{"formula": "polar Pca2₁ ZrO2 containing Sr on 3.12% of cation sites together with compensating O-site vacancies on 1.56% of O sites", "case": "(001) film at +3% biaxial strain, one quasi-random Zr31SrO63 cell, uniform polarization reversal with the polar and spacer layers swapping roles", "xc": "r2SCAN+rVV10", "volume per cation site at the transition state [Å3]": 35.80, "theoretical electronic band gap (at the transition state) [eV]": 3.92}
{"formula": "TiAl3", "sg": "I4/mmm", "case": "N interstitial migration, in the fastest direction, within the (001) plane", "xc": "r2SCAN+rVV10 + harmonic transition-state theory on rescaled r2SCAN geometries and vibrations", "remark": "not checked against measurements", "common logarithm of the diffusion constant in m² s⁻¹ at 100 °C": -26.2, "common logarithm of the diffusion constant in m² s⁻¹ at 400 °C": -17.3, "common logarithm of the diffusion constant in m² s⁻¹ at 800 °C": -13.1, "Arrhenius activation energy E_a of diffusion at 400 °C [eV]": 1.48, "base-10 logarithm of the Arrhenius prefactor for diffusion in m²/s at 400 °C": -6.2}
{"formula": "NH3 adsorbed on Ru(0001) precovered with 1.9 (Cp) per nm²", "case": "1.59 nm² cell", "xc": "rev-vdW-DF2", "shortest N-Ru distance (adsorbate N, surface Ru) [Å]": 2.21, "max. N-H bond length (adsorbate) [Å]": 1.03}
{"formula": "θ-TaN", "case": "vacancy–Ge complex (V_Ta–Ge_Ta), in the lowest form on its migration path", "xc": "r²SCAN", "remark": "a rival form or path lies close; not checked against measurements", "V_rel [Å3]": -2.2}
{"formula": "amorphous In-Ga-Zn-O (In:Ga:Zn = 1:3:2)", "case": "Zn atom (bonded to 4 O; 2.55 Å from the defect) at interstitial H (charge +1; as a hydroxyl; nearest metals Zn at 2.2 Å, Zn at 2.4 Å, Ga at 2.4 Å, Zn at 2.5 Å and Zn at 2.5 Å)", "xc": "r²SCAN", "remark": "not checked against measurements; a learned potential made the glass; without the cell's charged background, about 0.2 eV higher per unit of positive charge; with the core hole its sign may differ", "initial-state Zn 1s binding energy relative to the average for zinc in the defect-free film [eV]": 0.32, "Zn 1s BE shift (initial state only, same atom, defective minus pristine) [eV]": 0.43}
{"formula": "ZrO2 in the tetragonal P42/nmc structure with Sm replacing 12.5% of the cations, charge-balanced by vacancies on 3.12% of the O sites", "case": "stress-free, one quasi-random Zr28Sm4O62 cell", "xc": "r2SCAN+rVV10", "volume per cation site [Å3]": 34.31}
{"formula": "SiO2/4H-SiC stack with (0001) and (000-1) interfaces (model 3)", "case": "C dangling bond (backed by three Si) with added F (charge 0; at the interface at the C face (000-1) of 4H-SiC; nearest its centre are C at 0.7 Å, F at 0.7 Å and Si at 2.2 Å) in a stack", "xc": "PBEsol on HSE06 geometries", "remark": "atoms' shifts narrowly missed their lab check; one small model of the interface", "initial-state contribution to the defect-induced O 1s binding-energy shift of an atom 3.3 Å from the defect's center [eV]": -0.09, "initial-state contribution to the defect-induced O 1s binding-energy shift of an atom 3.4 Å from the defect's center [eV]": -0.14, "initial-state contribution to the defect-induced C 1s binding-energy shift of an atom 3.6 Å from the defect's center [eV]": 0.05, "mean defect-induced chemical shift of the carbon 1s binding energy (initial state, 2 atoms at 3.7 Å from the defect centre) [eV]": 0.08}
{"formula": "clean molybdenum (110) surface", "case": "reaction MoO2Cl2 → MoOCl2* + O* at a full inhibitor layer of 3-hexyne (bound by hexyne → C6H9* + ½ H2; 3.3 per nm²), 1.54 nm² cell, gas at 10 Pa", "xc": "transition-state theory on rev-vdW-DF2//r2SCAN+rVV10", "remark": "not checked against measurements; from a constrained structure, not a true saddle; the adsorbed precursor is ionized, so this holds only at about one per cell; the top may be a constrained point on the way into the layer; with estimated vibrations", "log10 of the first-order rate constant for reaction of the adsorbed species, in s⁻¹, at 400 °C": 3.7}
{"formula": "SiO2 on Si0.5Ge0.5(001) pseudomorphic to Si", "case": "Ge atom (bonded to 1 B at 2.08 Å, 2 Si at 2.43 to 2.44 Å and 1 Ge at 2.45 Å; bonded to the added B; 2.0 Å into the Si0.5Ge0.5 from the interface) at a Si dangling bond (backed by two Si and one Ge, a centre of the Pb family) with B in place of the Si (charge 0; 1.2 Å into the Si0.5Ge0.5 from the interface) in a stack", "xc": "PBEsol ΔSCF on HSE06 geometries", "remark": "atoms' shifts narrowly missed their lab check; one small model of the interface; the alloy is an ordered stand-in", "Ge 2p binding energy shift with respect to the same atom without the defect [eV]": -0.09, "initial-state contribution to the Ge 2p core-level shift relative to the same atom without the defect [eV]": -0.06, "final-state component of the Ge 2p CLS vs. the same atom in the defect-free cell [eV]": -0.03}
{"formula": "gas-phase reaction Zn(OMe)2 → ZnH(OMe) + HCHO", "xc": "PBE0-D3(BJ)", "remark": "not checked against measurements", "single-step barrier height in enthalpy at 298 K [kJ/mol]": 152.4, "ΔS^‡ for one step at 298 K, 1 bar [J/(mol K)]": -10}
{"formula": "wurtzite AlN alloyed with In at 8.33% of the cation sites", "case": "(0001) film at +2% biaxial strain, one quasi-random Al44In4N48 cell", "xc": "HSE06 on r2SCAN+rVV10 geometries", "remark": "this method missed its lab check", "theoretical electronic band gap (counting any defect levels) [eV]": 4.45}
{"formula": "amorphous In-Ga-Zn-O (In:Ga:Zn = 2:3:1)", "case": "O atom (bonded to 1 In and 2 Ga; 2.56 Å from the defect) at interstitial H (charge +1; as a hydroxyl; nearest metals Ga at 2.4 Å, In at 2.6 Å, In at 2.9 Å, Zn at 3.0 Å and Ga at 3.1 Å)", "xc": "LAK on r2SCAN geometries", "remark": "such values missed their lab check; a learned potential made the glass; includes a lasting rearrangement of the glass", "¹⁷O C_Q [MHz]": 4.89}
{"formula": "GaN (wurtzite), Mg content 4.17% and Ta content 2.08% of cation sites", "case": "stress-free, one quasi-random Ga45Mg2TaN48 cell", "xc": "r2SCAN+rVV10", "volume per cation site [Å3]": 22.85, "unit-cell c/a ratio": 1.624, "mean dimensionless internal parameter, u": 0.3774}
{"formula": "amorphous InGaZnO4 of low density (4.75 g/cm³)", "case": "O atom (bonded to 1 In, 1 Ga and 2 Zn at 1.84 to 2.25 Å), defect-free, quenched sample 6", "xc": "r2SCAN with semicore states", "remark": "such values missed their lab check; a learned potential made the glass", "¹⁷O C_Q [MHz]": -2.73}
{"formula": "a-Al2O3 (7.2 OH/nm²)", "case": "hexafluoroacetylacetone (enol) adsorbed, 1.11 nm² cell", "xc": "HSE06-D3(BJ)//r2SCAN+rVV10", "remark": "not checked against measurements; one patch of a glass that a learned potential made; the slab has a lower form", "molecular adsorption energy (negative if bound) [eV]": -1.20}
{"formula": "gas-phase dissociative electron attachment e⁻ + Mo(NtBu)2Br2 → Mo(NtBu)Br2 + NtBu⁻", "xc": "r2SCAN-D4//ωB97X-D3(BJ)", "remark": "not checked against measurements; the double hybrid and the other functionals disagree", "thermochemical threshold at 0 K [eV]": 4.19}
{"formula": "the gas-phase dissociative electron attachment e⁻ + FeCpCl(CO)2 → FeCpCl(CO)⁻ + CO", "xc": "ωB97M-V//ωB97X-D3(BJ)", "remark": "not checked against measurements; a ground state's spin is unsure", "thermochemical threshold at 0 K [eV]": -0.88}
{"formula": "amorphous SiO2 with a surface OH density of 4.1 nm⁻²", "case": "band of the Si-O stretch of O bonded to Hf and Si (mixed with the antisymmetric Hf-O stretch of O bonded to Hf and Si; the 3rd highest in wavenumber of 3 such; one mode per cell) at the reacting site after the step O-H* + (O)2HfCl2* → (O)3HfCl* + HCl (earlier: HfCl4 binds at O-H and loses Cl as HCl, then the grafted group loses Cl as HCl to another O-H), 1.5 nm² cell", "xc": "rev-vdW-DF2", "remark": "not checked against measurements; one small patch, and a learned potential made the glass; the product may have lower forms", "I_IR per cell (E ⊥ surface) [km/mol]": 16}
{"formula": "CH3C(O)NCH2 adsorbed on Rh(111)", "xc": "optB88-vdW//rev-vdW-DF2", "remark": "the same calculation in rev-vdW-DF2 missed its lab check", "ΔE_ads (negative for stable adsorption) [eV]": -2.43, "formation energy relative to CH4(g), NH3(g), H2O(g) and H2(g) [eV]": 2.40}
{"formula": "AlMe3 adsorbed on a free monolayer of h-BN", "case": "coverage 0.74 per nm², intact", "xc": "RPBE-D3//r2SCAN+rVV10", "remark": "not checked against measurements", "E(adsorbate/surface) − E(surface) − ½E(Al2Me6) [eV]": -0.07}
{"formula": "gas-phase reaction Sn(NEt2)4 + H2S → Sn(NEt2)3(SH) + HNEt2", "xc": "transition-state theory on ωB97M-V//PBE0-D3(BJ)", "remark": "not checked against measurements; the reactants first form a complex; the barrier from the reactants' complex may be much higher", "log10 of the reaction frequency per molecule (s⁻¹) in 100 Pa of co-reactant at 200 °C": 1.7, "log10 of the reaction frequency per molecule (s⁻¹) in 100 Pa of co-reactant at 300 °C": 1.7, "log10 of the reaction frequency per molecule (s⁻¹) in 100 Pa of co-reactant at 400 °C": 1.8}
{"formula": "clean (110) surface of RuAl", "case": "C atom (bonded to H and 2 C, and to Ru of the surface) of intact adsorbed acetylacetone (enol), coverage 1.00 per nm²", "xc": "PBEsol ΔSCF on r2SCAN+rVV10 geometries", "remark": "not checked against measurements", "core-level C 1s binding-energy shift (relative to C bonded to H and 2 C in gaseous Hacac, after adding the adsorbate-free surface's work function) [eV]": -1.04}
{"formula": "bare W(110) substrate", "case": "ordered monolayer of the thiol C12H26S (R-SH → RS* + ½ H2, R = dodecyl), 3.54 molecules per nm², 1 per cell", "xc": "rev-vdW-DF2", "remark": "not checked against measurements", "energy change per molecule on reaction of the gas with the uncoated surface (negative if energy is released) [eV]": -3.36, "grafting energy per unit area from the vapour onto the ungrafted surface (negative = favourable) [eV/nm²]": -11.9, "WF of the uncoated surface [eV]": 5.06}
{"formula": "face-centered cubic Li", "xc": "RPBE", "remark": "not checked against measurements", "spin-summed Fermi surface area [Å⁻²]": 31.7, "average Fermi velocity [×10⁵ m/s]": 8.56, "DOS at E_F [states/(eV atom)]": 0.517}
{"formula": "free-standing (011) slab of polar orthorhombic (Pca21) ZrO2 with 8 cation layers", "case": "polar axis c, with 4 H2O taken up on each face and 1 × (H⁺ taken off on the positive face and H⁺ added on the negative face) per 38 Å² cell", "xc": "r2SCAN+rVV10", "remark": "not checked against measurements", "cation sublattice layer spacing L1–L2 (L1 at the positive face of the polarization P) [Å]": 1.663, "cation sublattice layer spacing L2–L3 (L1 at the positive face of the polarization P) [Å]": 1.854, "cation sublattice layer spacing L3–L4 (L1 at the positive face of the polarization P) [Å]": 1.773, "cation sublattice layer spacing L4–L5 (L1 at the positive face of the polarization P) [Å]": 1.801, "cation sublattice layer spacing L5–L6 (L1 at the positive face of the polarization P) [Å]": 1.789, "cation sublattice layer spacing L6–L7 (L1 at the positive face of the polarization P) [Å]": 1.806}
{"formula": "Σ43 (335)[1-10] symmetric tilt grain boundary in rock-salt ZrN", "xc": "GGA-PBEsol", "remark": "not checked against measurements", "interfacial work of separation [J m-2]": 3.37}
{"formula": "Al0.75Sc0.25N with 12.5% cation-site In doping in the layered-hexagonal (h-BN-type) phase, layers held planar", "case": "stress-free, one quasi-random Al30Sc12In6N48 cell", "xc": "r²SCAN", "remark": "not checked against measurements", "lattice parameter a [Å]": 3.452, "lattice parameter c [Å]": 4.364}
{"formula": "Mo3Al", "sg": "Pm-3n", "case": "free-standing 0.46 nm thick (111) film, 7 atomic layers, both faces Al-terminated, 300 K, current along [10-1]", "xc": "PBEsol on rescaled r2SCAN geometries", "remark": "not checked against measurements", "ballistic electrical conductance per unit width with a rigid -0.2 eV shift of the Fermi level [G₀/nm]": 1.16, "ballistic electrical conductance per unit width with a rigid -0.1 eV shift of the Fermi level [G₀/nm]": 1.98, "ballistic electrical conductance per unit width with a rigid +0.1 eV shift of the Fermi level [G₀/nm]": 2.47, "ballistic electrical conductance per unit width with a rigid +0.2 eV shift of the Fermi level [G₀/nm]": 2.55}
{"formula": "reaction chd* → cyclo[CH2CHCHCHCHCH]* + H* on Si-terminated C49-TiSi2(021) (axes a < c < b)", "case": "chd: 1,3-cyclohexadiene", "xc": "rev-vdW-DF2", "C-H bond length in the transition state (breaking bond) [Å]": 1.41, "absolute value of the transition-state imaginary frequency, frozen slab [cm^-1]": 904, "total net Bader charge of the adsorbed species in the TS geometry [e]": -0.80, "zero-point energy correction to the forward activation energy [eV]": -0.16}
{"formula": "5-layer stack of MoS2 in AbA BcB CaC AcA CbC stacking", "case": "sites lettered from the bottom, anions in capitals", "xc": "rev-vdW-DF2", "remark": "not checked against measurements", "lattice constant set equal to that of the freestanding monolayer [Å]": 3.163, "interlayer E_bind (per interface) [meV/Å²]": 22.69, "change in electrostatic potential from the bottom vacuum to the top vacuum [mV]": -189.1, "out-of-plane polarization P_2D (positive upward) [pC/m]": -1.674}
{"formula": "solution equilibrium C2H4O2 ⇄ C2H3O2⁻ + H⁺ (solvent: water)", "case": "ligand, in any protonation state: acetate", "xc": "r2SCAN-D4/SMD//B3LYP-D4 with 12 explicit outer waters", "remark": "the method's mean absolute error on like measurements is 2.0 log units", "−log K_a at 25 °C": 2.4}
{"formula": "the gas-phase protolysis Ir(MeCp)(cod) + HCl → Ir(cod)Cl + MeCpH", "case": "MeCpH: 1-methylcyclopentadiene, cod: 1,5-cyclooctadiene", "xc": "r2SCAN-D4//ωB97X-D3(BJ)", "remark": "the same calculation in ωB97M-V missed its lab check on activation energies; the saddle lies below the separated products", "enthalpic barrier at 298 K from infinitely separated reactants along the singlet reaction path [kJ/mol]": 75.2}